Relaxed structures from a DFT study of an As vacancy near the interface of Al2O3 on Ga-terminated GaAs(001)

They can include metastable forms and reference structures, such as a clean host or a free molecule. Learned potentials proposed many of the starting structures, and made any amorphous part.

A periodic cell (Al56As47Ga56H2O95, charge -2, net moment 1 μB), relaxed in HSE06:
256
Lattice="11.3358 0 0 0 11.3358 0 -0.0466 0.1965 31.2178" pbc="T T T"
O 1.757 4.089 0.215
Ga 8.684 8.702 0.158
Ga 2.576 8.832 0.229
Ga 8.176 2.753 0.258
Ga 5.814 5.507 0.326
Ga 0.147 11.267 0.322
Ga 5.274 0.483 0.485
Ga 2.875 2.916 0.978
As 9.825 4.297 1.383
As 1.269 7.159 1.468
As 7.082 7.274 1.483
As 4.114 10.063 1.697
As 9.91 10.065 1.739
As 1.354 1.344 1.922
As 6.975 1.473 1.871
As 4.383 4.453 1.958
Ga 8.476 5.746 2.935
Ga 11.229 2.973 3.011
Ga 5.627 8.621 3.014
Ga 2.71 5.862 3.054
Ga 11.316 8.542 3.068
Ga 8.466 0.056 3.206
Ga 2.81 0.022 3.311
Ga 5.717 2.981 3.35
As 1.342 4.362 4.449
As 9.867 7.131 4.449
As 9.86 1.571 4.519
As 4.182 7.247 4.469
As 7.015 9.976 4.535
As 4.228 1.518 4.624
As 7.152 4.45 4.586
As 1.349 9.931 4.592
Ga 11.293 0.112 5.94
Ga 5.614 5.837 5.931
Ga 11.286 5.756 5.929
Ga 8.464 8.55 5.925
Ga 5.655 0.097 6.023
Ga 2.752 2.961 5.953
Ga 8.482 2.953 6.009
Ga 2.817 8.598 6.014
As 4.197 4.39 7.32
As 9.889 9.991 7.318
As 1.378 1.511 7.368
As 7.061 1.535 7.409
As 9.899 4.361 7.389
As 1.374 7.165 7.368
As 7.022 7.225 7.386
As 4.219 10.03 7.418
Ga 8.514 0.063 8.783
Ga 11.28 2.905 8.804
Ga 5.569 2.97 8.8
Ga 2.808 5.782 8.802
Ga 8.435 5.765 8.787
Ga 11.314 8.609 8.806
Ga 2.829 0.134 8.858
Ga 5.657 8.673 8.883
As 9.869 1.498 10.212
As 1.375 4.341 10.164
As 7.043 4.343 10.194
As 4.196 7.227 10.234
As 9.87 7.174 10.183
As 1.404 10.012 10.247
As 4.308 1.481 10.272
As 7.084 10.114 10.274
Ga 2.751 2.857 11.531
Ga 11.252 5.701 11.594
Ga 5.666 5.81 11.592
Ga 8.487 8.624 11.606
Ga 11.267 11.407 11.647
Ga 8.078 2.551 11.677
Ga 2.866 8.669 11.759
Ga 6.226 0.571 11.92
As 9.77 4.165 12.827
As 4.148 4.337 12.901
As 1.324 7.132 13.028
As 7.005 7.271 13.049
As 4.461 10.188 12.974
As 1.369 1.518 13.052
As 9.818 10.035 13.094
Ga 8.012 0.156 14.234
Ga 8.505 5.717 14.171
Ga 2.91 0.107 14.367
Ga 11.191 2.948 14.406
Ga 2.74 5.686 14.438
Ga 11.272 8.592 14.477
Ga 5.261 3.11 14.619
Ga 5.564 8.678 14.597
As 7.032 4.393 15.583
As 9.799 1.377 15.692
As 9.81 7.014 15.809
As 1.579 9.955 15.765
As 1.314 4.279 15.925
As 4.03 7.158 15.858
As 4.073 1.565 16.041
As 7.159 9.926 16.105
Ga 0.177 0.177 16.945
Ga 8.255 2.788 16.874
Ga 5.616 5.775 17.05
Ga 5.843 0.318 17.219
Ga 0.139 5.953 17.294
Ga 8.181 7.997 17.348
Ga 2.319 2.708 17.595
Ga 2.666 8.507 17.589
O 6.975 1.745 17.904
O 0.915 7.641 17.899
O 6.658 7.079 17.986
H 5.002 4.693 18.052
O 1.239 1.227 18.193
O 8.704 3.633 18.447
O 11.148 10.385 18.421
O 4.296 8.362 18.654
O 4.786 11.173 18.688
Al 11.12 8.677 18.79
O 11.239 5.057 18.914
O 9.447 7.964 18.865
O 2.781 3.867 19.013
O 2.288 9.977 19.231
Al 7.541 2.432 19.485
Al 5.81 7.602 19.535
Al 1.098 11.277 19.528
Al 10.011 3.862 19.672
Al 3.969 9.726 19.766
Al 4.373 4.021 20.048
Al 5.218 0.746 20.081
O 6.382 3.768 20.084
Al 1.362 4.733 20.097
O 4.937 6.048 20.231
O 6.921 0.721 20.327
O 9.104 2.311 20.348
O 1.887 6.565 20.282
O 0.315 3.158 20.362
O 7.341 6.912 20.423
O 6.07 9.277 20.473
Al 8.888 7.676 20.565
O -0.011 8.58 20.581
O 4.353 2.194 20.655
Al 7.209 5.2 20.799
O 10.89 11.275 20.772
O 9.031 4.916 20.852
O 1.848 0.875 21.004
Al 3.472 6.667 21.03
O 8.743 9.358 21.103
O 3.811 8.424 21.167
Al 7.334 10.481 21.203
O 4.282 10.987 21.178
O 3.111 4.638 21.275
Al 9.73 1.114 21.355
Al 0.584 7.062 21.395
O 0.3 5.289 21.643
Al 10.411 9.784 21.569
Al 0.893 2.195 21.666
Al 3.397 1.15 21.784
O 9.887 7.136 22.05
O 8.566 0.227 22.234
Al 5.024 9.262 22.21
Al 9.986 5.265 22.374
O 6.751 5.199 22.526
O 10.765 1.825 22.627
O 2.142 2.751 22.82
O 6.475 10.315 22.85
O 3.548 6.537 22.913
Al 2.984 4.471 23.024
O 1.057 7.676 23.006
O 6.03 7.867 23.042
O 6.675 2.11 23.265
O 9.021 3.854 23.311
Al 5.388 6.18 23.32
O 10.749 9.679 23.312
O 3.981 0.858 23.44
Al 7.231 3.794 23.504
O 4.628 4.365 23.627
O 3.726 9.404 23.589
Al 7.656 0.342 23.751
Al 10.654 7.618 23.805
Al 2.657 7.915 23.766
Al 9.837 2.455 23.992
O 10.632 5.824 24.014
Al 7.122 8.872 24.079
O 1.489 0.682 24.268
Al 5.33 1.62 24.264
Al 3.079 10.893 24.434
Al 0.378 10.662 24.454
Al 1.531 2.57 24.596
O 2.024 4.441 24.552
O 8.238 10.19 24.579
O 8.773 7.811 24.68
O 8.759 1.392 24.834
O 11.153 3.082 24.953
O 1.762 9.691 24.996
O 5.308 6.279 25.076
O 6.416 0.498 25.202
O 6.823 4.209 25.155
Al 5.014 4.452 25.406
Al 10.874 4.804 25.382
O 4.68 2.642 25.515
O 2.328 7.185 25.454
Al 9.483 9.376 25.489
O 11.023 8.168 25.554
O 6.11 8.957 25.622
O 10.611 10.77 25.811
O 3.985 11.392 25.916
Al 2.246 5.463 26.001
Al 1.336 8.466 26.206
O 9.397 5.131 26.318
Al 5.86 7.331 26.331
Al 7.793 1.145 26.406
O 2.023 2.295 26.358
Al 5.647 10.528 26.362
Al 8.967 7.099 26.488
Al 3.697 1.72 26.587
O 3.755 4.871 26.631
Al 7.612 4.569 26.711
O 0.626 5.233 26.72
O 7.346 6.506 26.813
O 7.919 2.775 27.028
O 8.887 8.909 27.089
Al 10.537 11.078 27.54
O 4.619 7.243 27.575
O 6.689 11.488 27.597
O 2.084 9.021 27.73
O 9.08 0.683 27.783
Al 0.858 2.295 27.758
O 6.042 4.531 27.778
O 4.824 9.848 27.836
O 0.693 0.553 28.006
O 10.672 3.16 27.977
O 9.949 6.915 27.979
Al 10.403 5.175 28.078
O 4.346 1.674 28.201
Al 4.503 5.547 28.247
Al 9.012 2.65 28.412
Al 3.739 8.545 28.371
O 11.013 9.696 28.498
O 8.612 4.515 28.707
Al 9.662 8.545 28.757
Al 4.824 11.317 28.767
Al 1.422 10.352 28.909
O 1.865 2.841 29.091
O 3.012 5.4 29.072
Al 7.695 11.456 29.206
Al 6.941 4.857 29.271
O 3.017 11.299 29.27
Al 3.134 1.722 29.521
O 0.094 5.34 29.565
O 5.67 6.018 29.722
O 8.429 9.847 29.701
Al 1.712 4.581 29.766
O 8.293 1.849 29.86
O 3.498 8.5 30.043
O 6.011 11.457 30.067
H 10.794 0.975 30.396
O 9.791 7.727 30.451
O 1.181 10.155 30.69
O 6.923 4.234 30.903
O 3.943 1.976 31.035
Ga 10.868 6.259 31.136

A periodic cell (Al56As47Ga56H2O95, net moment 1 μB), relaxed in HSE06:
256
Lattice="11.3358 0 0 0 11.3358 0 -0.0466 0.1965 31.2178" pbc="T T T"
O 1.747 4.087 0.233
Ga 8.681 8.698 0.154
Ga 2.578 8.827 0.227
Ga 8.172 2.746 0.253
Ga 5.811 5.503 0.319
Ga 0.145 11.259 0.316
Ga 5.276 0.479 0.484
Ga 2.873 2.91 0.974
As 9.823 4.291 1.383
As 1.267 7.155 1.472
As 7.08 7.269 1.483
As 4.115 10.059 1.7
As 9.908 10.058 1.741
As 1.351 1.338 1.92
As 6.974 1.469 1.88
As 4.381 4.449 1.954
Ga 8.472 5.742 2.917
Ga 11.23 2.97 2.993
Ga 2.707 5.853 3.04
Ga 5.627 8.614 3.001
Ga 11.311 8.537 3.058
Ga 8.468 0.048 3.201
Ga 5.712 2.98 3.341
Ga 2.807 11.354 3.299
As 1.338 4.354 4.447
As 9.864 7.122 4.445
As 9.87 1.563 4.518
As 4.181 7.24 4.463
As 7.016 9.963 4.535
As 4.219 1.517 4.622
As 7.149 4.449 4.581
As 1.348 9.927 4.586
Ga 11.3 0.105 5.927
Ga 2.741 2.956 5.941
Ga 5.609 5.833 5.91
Ga 11.285 5.753 5.91
Ga 8.464 8.532 5.912
Ga 5.652 0.091 5.993
Ga 8.484 2.95 5.981
Ga 2.81 8.588 5.99
As 4.185 4.395 7.309
As 9.896 9.977 7.305
As 1.375 1.505 7.386
As 7.06 1.531 7.383
As 9.896 4.352 7.379
As 1.37 7.161 7.36
As 7.023 7.202 7.391
As 4.218 10.022 7.396
Ga 8.511 0.054 8.726
Ga 5.573 2.974 8.739
Ga 2.833 0.107 8.832
Ga 11.271 2.916 8.796
Ga 8.448 5.745 8.78
Ga 2.797 5.782 8.784
Ga 11.313 8.599 8.785
Ga 5.639 8.654 8.841
As 4.291 1.522 10.234
As 9.86 1.461 10.196
As 1.377 4.335 10.16
As 7.005 4.335 10.189
As 4.202 7.218 10.22
As 9.862 7.174 10.176
As 1.396 10.018 10.237
As 7.096 10.091 10.22
Ga 2.748 2.879 11.547
Ga 11.292 0.09 11.645
Ga 8.079 2.544 11.556
Ga 11.241 5.694 11.566
Ga 5.651 5.814 11.604
Ga 8.463 8.605 11.591
Ga 6.123 0.52 11.704
Ga 2.882 8.686 11.702
As 9.739 4.148 12.826
As 4.125 4.371 12.907
As 1.333 7.142 13.012
As 7.001 7.272 13.045
As 9.881 9.971 13.047
As 4.471 10.231 12.99
As 1.374 1.533 13.053
Ga 8.499 5.724 14.173
Ga 2.911 0.145 14.384
Ga 11.215 2.979 14.395
Ga 2.741 5.726 14.449
Ga 8.331 11.278 14.438
Ga 11.308 8.572 14.499
Ga 5.553 8.668 14.574
Ga 5.208 3.194 14.657
As 7.024 4.426 15.582
As 9.838 1.443 15.739
As 9.823 7.009 15.803
As 1.598 9.962 15.759
As 1.321 4.3 15.93
As 4.007 7.217 15.864
As 4.071 1.596 16.045
As 7.104 9.92 16.116
Ga 8.237 2.836 16.89
Ga 0.209 0.175 16.954
Ga 5.599 5.831 17.039
Ga 5.84 0.368 17.241
Ga 0.152 5.969 17.318
Ga 8.203 7.981 17.356
Ga 2.318 2.728 17.621
Ga 2.642 8.58 17.676
O 6.992 1.763 17.892
O 0.903 7.67 17.897
H 4.99 4.74 18.004
O 6.656 7.125 17.968
O 1.254 1.229 18.184
O 8.709 3.662 18.447
O 11.165 10.389 18.412
O 4.306 8.384 18.643
O 4.791 11.216 18.692
Al 11.103 8.686 18.807
O 11.246 5.068 18.916
O 9.432 7.975 18.861
O 2.802 3.882 19.008
O 2.315 9.978 19.209
Al 7.537 2.431 19.502
Al 5.802 7.608 19.548
Al 1.105 11.279 19.546
Al 10.017 3.869 19.681
Al 4.015 9.739 19.789
Al 5.204 0.775 20.111
O 6.375 3.774 20.07
Al 4.369 4.036 20.083
Al 1.364 4.749 20.126
O 4.912 6.041 20.217
O 6.914 0.746 20.32
O 9.117 2.308 20.327
O 1.876 6.586 20.288
O 0.327 3.164 20.352
O 7.329 6.908 20.409
O 6.063 9.299 20.444
Al 8.874 7.677 20.579
O -0.022 8.59 20.584
O 4.342 2.219 20.684
Al 7.214 5.195 20.805
O 10.887 11.272 20.763
O 9.03 4.916 20.852
O 1.846 0.877 20.994
Al 3.461 6.677 21.044
O 8.732 9.361 21.096
O 3.836 8.428 21.158
Al 7.326 10.491 21.204
O 4.27 11.007 21.181
O 3.079 4.646 21.281
Al 9.731 1.116 21.352
Al 0.568 7.068 21.409
O 0.291 5.291 21.641
Al 10.397 9.791 21.583
Al 0.89 2.199 21.665
Al 3.378 1.173 21.816
O 9.882 7.136 22.047
O 8.562 0.229 22.224
Al 5.022 9.257 22.244
Al 9.979 5.262 22.386
O 6.747 5.195 22.522
O 10.762 1.832 22.617
O 2.157 2.73 22.814
O 6.47 10.315 22.842
O 3.545 6.546 22.915
Al 2.981 4.467 23.035
O 1.049 7.676 23.014
O 6.037 7.863 23.039
O 6.671 2.103 23.265
O 9.016 3.849 23.306
Al 5.386 6.177 23.331
O 10.748 9.681 23.317
O 3.983 0.846 23.452
Al 7.226 3.788 23.508
O 4.627 4.369 23.625
O 3.722 9.396 23.594
Al 7.659 0.338 23.755
Al 10.648 7.616 23.823
Al 2.645 7.913 23.79
Al 9.836 2.453 23.994
O 10.628 5.82 24.017
Al 7.133 8.856 24.09
O 1.488 0.674 24.27
Al 5.333 1.608 24.276
Al 3.079 10.886 24.449
Al 0.378 10.654 24.467
Al 1.532 2.558 24.606
O 2.022 4.428 24.553
O 8.243 10.182 24.569
O 8.775 7.806 24.683
O 8.76 1.387 24.833
O 11.154 3.078 24.949
O 1.764 9.678 25.004
O 5.305 6.277 25.082
O 6.422 0.489 25.208
O 6.819 4.205 25.156
Al 5.012 4.448 25.412
Al 10.871 4.798 25.388
O 4.677 2.639 25.514
O 2.32 7.175 25.464
Al 9.481 9.374 25.501
O 11.021 8.168 25.563
O 6.113 8.949 25.624
O 10.609 10.768 25.821
O 3.989 11.387 25.926
Al 2.243 5.452 26.007
Al 1.334 8.458 26.224
O 9.395 5.126 26.322
Al 5.858 7.326 26.342
Al 7.793 1.143 26.413
O 2.023 2.288 26.366
Al 5.65 10.519 26.369
Al 8.965 7.091 26.498
Al 3.7 1.718 26.595
O 3.752 4.863 26.637
Al 7.61 4.564 26.712
O 0.625 5.224 26.725
O 7.344 6.499 26.817
O 7.922 2.772 27.032
O 8.882 8.901 27.095
Al 10.538 11.076 27.55
O 4.615 7.234 27.582
O 6.686 11.485 27.605
O 2.088 9.015 27.743
O 9.077 0.678 27.793
Al 0.861 2.29 27.768
O 6.044 4.525 27.783
O 4.829 9.838 27.843
O 0.696 0.548 28.017
O 10.675 3.156 27.983
O 9.952 6.908 27.987
Al 10.406 5.167 28.083
O 4.349 1.67 28.208
Al 4.504 5.538 28.252
Al 9.014 2.649 28.417
Al 3.744 8.538 28.382
O 11.014 9.691 28.504
O 8.618 4.509 28.72
Al 9.665 8.539 28.758
Al 4.833 11.312 28.767
Al 1.426 10.349 28.912
O 1.864 2.831 29.108
O 3.027 5.379 29.097
Al 7.698 11.452 29.208
Al 6.945 4.854 29.272
O 3.024 11.29 29.281
Al 3.138 1.714 29.525
O 0.098 5.335 29.572
O 5.681 6.021 29.723
O 8.43 9.842 29.709
Al 1.715 4.571 29.778
O 8.296 1.846 29.869
O 3.508 8.484 30.057
O 6.015 11.454 30.075
H 10.784 0.972 30.403
O 9.793 7.721 30.46
O 1.182 10.148 30.696
O 6.92 4.23 30.909
O 3.942 1.969 31.046
Ga 10.868 6.255 31.13
